DFT results

tetragonal GaInSc6 (space group P4/mmm), neutral Sc-site vacancy (V_Sc) (next to 4 In and 8 Sc), 32 atoms per supercell, pure elements as reference | DFT (LDA) (remark: doubtful: it includes the strain energy of another functional's geometry) | formation energy: 1.80 eV
monoclinic In2Ag2Au7 (space group C2/m), neutral Ag on the Au site (Ag_Au) (10-fold site), 33 atoms per supercell, pure elements as reference | DFT (LDA) (remark: doubtful: it includes the strain energy of another functional's geometry) | formation energy: 0.20 eV
trigonal Mo3TiC2N2 (space group P3m1), neutral interstitial H (H_i), 32 atoms per supercell, pure elements as reference | hybrid DFT (HSE06) (remark: doubtful: it includes the strain energy of another functional's geometry) | formation energy: -0.22 eV
cubic IrTa7 (space group Pm-3), neutral Ta-site vacancy (V_Ta) (14-fold site), 32-site supercell, μ_Ta at the Ta-rich limit | SevenNet-0 (machine-learned potential) | formation energy: 2.88 eV
tetragonal AlCuTi4 (space group P4/mmm), neutral Ti-site vacancy (V_Ti) (next to 4 Al and 8 Ti), 24 atoms per supercell, pure elements as reference | DFT (LDA) (remark: doubtful: it includes the strain energy of another functional's geometry) | formation energy: 2.60 eV
rhombohedral Ag2PdMg4 (space group R-3m), neutral Mg-site vacancy (V_Mg) (7-fold site), 28 atoms per supercell, pure elements as reference | hybrid DFT (HSE06) (remark: doubtful: it includes the strain energy of another functional's geometry) | formation energy: 1.64 eV
tetragonal Sn3RhLa (space group I4mm), neutral Sn-site vacancy (V_Sn) (9-fold site), 25 atoms per supercell, pure elements as reference | DFT (r2SCAN) | formation energy: 1.62 eV
monoclinic Pd3Ca2Sb2 (space group C2/m), neutral Sb-site vacancy (V_Sb), 28 atoms per supercell, pure elements as reference | SevenNet-l3i5 (machine-learned potential) | formation energy: 1.97 eV